DFT results

| crystal | method | remark | result |
|---|---|---|---|
| glassy Sn0.73W0.14Zn0.13O2.01 | r2SCAN with HSE06's shift | a learned potential made the glass | calculated Tauc gap 3.075 eV; refractive index at 633 nm 2.048 |
| glassy SiBOxNy (Si:B = 93:7, O:N = 67:33) | r2SCAN with HSE06's shift | a learned potential made the glass | calculated Tauc gap 4.944 eV; refractive index at 633 nm 1.646 |
| glassy Al0.59Si0.22B0.19O1.61 | r2SCAN with HSE06's shift | a learned potential made the glass | calculated Tauc gap 6.246 eV; refractive index at 633 nm 1.608 |
| amorphous Ge33Sb24Se24S19 | r2SCAN with HSE06's shift | a learned potential made the glass; this method failed a lab check: Tauc gap, between like materials | calculated Tauc gap 0.654 eV |
| glassy SiAlBOxNy (Si:Al:B = 40:38:22, O:N = 83:17) | r2SCAN with HSE06's shift | a learned potential made the glass | calculated Tauc gap 5.834 eV; refractive index at 633 nm 1.624 |
| amorphous Hf43La38Al19 oxynitride with 26% N | r2SCAN with HSE06's shift | a learned potential made the glass | calculated Tauc gap 3.812 eV; refractive index at 633 nm 2.171 |
| amorphous Al52Si34Mg14 oxide | r2SCAN with HSE06's shift | a learned potential made the glass | calculated Tauc gap 5.806 eV; refractive index at 633 nm 1.602 |
| glassy SiAlOxNy (Si:Al = 59:41, O:N = 53:47) | r2SCAN with HSE06's shift | a learned potential made the glass | calculated Tauc gap 5.116 eV; refractive index at 633 nm 1.813 |
| amorphous Nb2O5-La2O3-ZrO2 (26.7 mol% Nb2O5 and 26 mol% La2O3, balance ZrO2) | r2SCAN with HSE06's shift | a learned potential made the glass | calculated Tauc gap 4.614 eV; refractive index at 633 nm 2.128 |
| glassy HfSiOxNy (Hf:Si = 55:45, O:N = 92:8) | r2SCAN with HSE06's shift | a learned potential made the glass | calculated Tauc gap 5.040 eV; refractive index at 633 nm 1.882 |
| glassy As27S8Te65 | r2SCAN with HSE06's shift | a learned potential made the glass; this method failed a lab check: Tauc gap, between like materials | calculated Tauc gap 0.730 eV |
| glassy SiCaOxNy (Si:Ca = 88:12, O:N = 41:59) | r2SCAN with HSE06's shift | a learned potential made the glass | calculated Tauc gap 4.756 eV; refractive index at 633 nm 1.842 |
| glassy Se53Si47 | r2SCAN with HSE06's shift | a learned potential made the glass; this method failed a lab check: Tauc gap, between like materials | calculated Tauc gap 1.962 eV |
| amorphous Si64Ba36 oxynitride with 64% N | r2SCAN with HSE06's shift | a learned potential made the glass | calculated Tauc gap 3.801 eV; refractive index at 633 nm 1.920 |
| amorphous La42Sc29Al16Hf13 oxynitride with 12% N | r2SCAN with HSE06's shift | a learned potential made the glass | calculated Tauc gap 3.959 eV; refractive index at 633 nm 2.092 |
| glassy Al0.55Zn0.35Si0.1O1.375 | r2SCAN with HSE06's shift | a learned potential made the glass | calculated Tauc gap 4.083 eV; refractive index at 633 nm 1.728 |
| glassy Al0.69Hf0.31O1.655 | r2SCAN with HSE06's shift | a learned potential made the glass | calculated Tauc gap 5.872 eV; refractive index at 633 nm 1.840 |
| amorphous Ge20As19Te61 | r2SCAN with HSE06's shift | a learned potential made the glass; this method failed a lab check: Tauc gap, between like materials | calculated Tauc gap 0.562 eV |
| glassy Ge17Sb8Te75 | r2SCAN with HSE06's shift | a learned potential made the glass; this method failed a lab check: Tauc gap, between like materials | calculated Tauc gap 0.639 eV |
| amorphous In65Sn15Zn14Si6 oxide | r2SCAN with HSE06's shift | a learned potential made the glass | calculated Tauc gap 2.223 eV; refractive index at 633 nm 2.069 |
| amorphous Al2O3-SiO2-P2O5-Li2O (36.4 mol% Al2O3, 11.6 mol% P2O5 and 7 mol% Li2O, balance SiO2) | r2SCAN with HSE06's shift | a learned potential made the glass | calculated Tauc gap 6.505 eV; refractive index at 633 nm 1.564 |
| glassy Si0.79Al0.16B0.05O1.895 | r2SCAN with HSE06's shift | a learned potential made the glass | calculated Tauc gap 7.218 eV; refractive index at 633 nm 1.484 |
| glassy AlMgOxNy (Al:Mg = 53:47, O:N = 53:47) | r2SCAN with HSE06's shift | a learned potential made the glass | calculated Tauc gap 3.211 eV; refractive index at 633 nm 1.898 |
| glassy Zr0.83Hf0.09Ti0.08O2 | r2SCAN with HSE06's shift | a learned potential made the glass | calculated Tauc gap 4.554 eV; refractive index at 633 nm 2.187 |